We ran PBE on ordered Ge0.75Si0.25 in P-3m1, trigonal (ε = +1.6% along [0001], all other strain components zero) and found that its lowest zone-centre optic mode frequency (negative when imaginary) is 55.58 1/cm.
When ordered PtNiGe0.5Si1.5 in Pm, monoclinic is calculated with SevenNet-0 (machine-learned potential), the lowest zone-centre optic mode frequency (negative when imaginary) is 63.05 1/cm.
When SiC (silicon carbide) in P-6m2, hexagonal ((0001) plane strained biaxially by +3.6%) is calculated with GFN1-xTB (tight binding), the lowest zone-centre optic mode frequency (negative when imaginary) is 11.18 1/cm.
When As3BiGaIn3 in Amm2, orthorhombic is calculated with r²SCAN+D3(BJ)-ATM, the lowest zone-centre optic mode frequency (negative when imaginary) is 18.87 1/cm.
When ordered In0.625Ga0.375Se0.625S0.375 in Pm, monoclinic is calculated with SevenNet-0+D3(BJ) (machine-learned potential), the lowest zone-centre optic mode frequency (negative when imaginary) is 16.71 1/cm.
When double perovskite strontium magnesium molybdate in I4/m, tetragonal (ε = +2.4% along [100], all other strain components zero) is calculated with PBEsol, the lowest zone-centre optic mode frequency (negative when imaginary) is -57.13 1/cm.
We ran PBE+D3(BJ) on 1T-titanium diselenide ((0001) plane strained biaxially by -1.6%) and found that its lowest zone-centre optic mode frequency (negative when imaginary) is 140.6 1/cm.
When LaCuOSe (lanthanum copper oxyselenide) in P4/nmm, tetragonal ((001) in-plane biaxial strain of -2.4%, no out-of-plane cell relaxation) is calculated with PBEsol, the lowest zone-centre optic mode frequency (negative when imaginary) is 71.19 1/cm, the average electronic part of the relative permittivity is 8.461 and the zero-frequency electronic refractive index (directional average) is 2.909.
We ran MACE-MPA-0+D3(BJ) (machine-learned potential) on ordered In0.75Ga0.25P in P-4m2, tetragonal ((001) plane strained biaxially by +1.6%) and found that its lowest zone-centre optic mode frequency (negative when imaginary) is 63.81 1/cm.
When zinc-blende SiGe in F-43m (+1.6% biaxial strain in the (110) plane) is calculated with GFN1-xTB (tight binding), the lowest zone-centre optic mode frequency (negative when imaginary) is 311.1 1/cm.
We ran PET-MAD-S 1.6 (machine-learned potential) on InN4Sc2Y in P4mm, tetragonal ((001) in-plane biaxial strain of -2.25%, no out-of-plane cell relaxation) and found that its lowest zone-centre optic mode frequency (negative when imaginary) is 118.7 1/cm.
We ran PET-MAD-S 1.6 (machine-learned potential) on CsCl-type ruthenium monosilicide in Pm-3m, cubic ((110) in-plane biaxial strain of +3%, no out-of-plane cell relaxation) and found that its lowest zone-centre optic mode frequency (negative when imaginary) is 156.7 1/cm.
When AsMg2RbSe in I-4m2, tetragonal is calculated with MACE-MPA-0 (machine-learned potential), the lowest zone-centre optic mode frequency (negative when imaginary) is 39.80 1/cm.
When CGe4NbSi4 in R3m, rhombohedral is calculated with MACE-MPA-0 (machine-learned potential), the lowest zone-centre optic mode frequency (negative when imaginary) is 32.93 1/cm.
We ran PBE on ordered Sc0.6In0.4N in I4/mmm, tetragonal ((001) plane strained biaxially by +0.5%) and found that its lowest zone-centre optic mode frequency (negative when imaginary) is 101.1 1/cm.
When Co2IrTi in P4/mmm, tetragonal is calculated with r2SCAN, the lowest zone-centre optic mode frequency (negative when imaginary) is 167.3 1/cm.
We ran PET-OMat-S (machine-learned potential) on Cs2I6PbSn in P4/m, tetragonal and found that its lowest zone-centre optic mode frequency (negative when imaginary) is -48.18 1/cm.
We ran PBEsol on AlBSb2 in P3m1, trigonal and found that its lowest zone-centre optic mode frequency (negative when imaginary) is 48.43 1/cm.
When Pt8GeSi7 in Pm is calculated with PET-OMat-S (machine-learned potential), the lowest zone-centre optic mode frequency (negative when imaginary) is -33.57 1/cm.
When Cu2MgSe2 in P-4m2, tetragonal is calculated with PBE+D3(BJ), the lowest zone-centre optic mode frequency (negative when imaginary) is 37.51 1/cm.
When C2SiTa in P3m1, trigonal is calculated with MACE-MPA-0 (machine-learned potential), the lowest zone-centre optic mode frequency (negative when imaginary) is -41.55 1/cm.
We ran CHGNet 0.3.0 (machine-learned potential) on GeSi3 in P21/m and found that its lowest zone-centre optic mode frequency (negative when imaginary) is 49.16 1/cm.
When RbKAu2 in Fm-3m (at 3 GPa) is calculated with MACE-MPA-0 (machine-learned potential), the lowest zone-centre optic mode frequency (negative when imaginary) is 39.84 1/cm.
When ordered Mg2Sn0.5Ge0.5 in P4/mmm, tetragonal is calculated with PBEsol, the lowest zone-centre optic mode frequency (negative when imaginary) is 84.37 1/cm.
When Ga2InSb3 in C222, orthorhombic is calculated with r2SCAN, the lowest zone-centre optic mode frequency (negative when imaginary) is 46.34 1/cm.
We ran r2SCAN on MoP (molybdenum phosphide) in P-6m2, hexagonal ((10-10) plane strained biaxially by -2%) and found that its lowest zone-centre optic mode frequency (negative when imaginary) is 414.8 1/cm.
We ran r²SCAN+rVV10 on cubic perovskite CsCaCl3 in Pm-3m (+3% biaxial strain in the (110) plane, other dimensions held) and found that its lowest zone-centre optic mode frequency (negative when imaginary) is 38.90 1/cm.
We ran PW91 on InH2F in P4/mmm and found that its lowest zone-centre optic mode frequency (negative when imaginary) is 63.03 1/cm.
We ran r2SCAN on GaIn2P3 in Imm2, orthorhombic and found that its lowest zone-centre optic mode frequency (negative when imaginary) is 71.08 1/cm.
We ran LDA on rock-salt ZrN in Fm-3m (+3% biaxial strain in the (001) plane) and found that its lowest zone-centre optic mode frequency (negative when imaginary) is 430.3 1/cm.
We ran rVV10 on As2Ge2Te5 in P-3m1, trigonal ((0001) plane strained biaxially by +2.4%) and found that its lowest zone-centre optic mode frequency (negative when imaginary) is -92.96 1/cm.
When Al3Pt2 in P-3m1, trigonal is calculated with r2SCAN, the lowest zone-centre optic mode frequency (negative when imaginary) is 112.3 1/cm.